crystal; space group; method; ΔE_f [eV atom⁻¹]
YbP (ytterbium(III) phosphide); No. 225; revTPSS; -1.35
cubic trihafnium tetranitride; No. 220; rev-vdW-DF2; -1.76
Na2CdGe2Se6; No. 9; PBE0; -0.71
CaMn2O4 marokite; -; r²SCAN; -2.50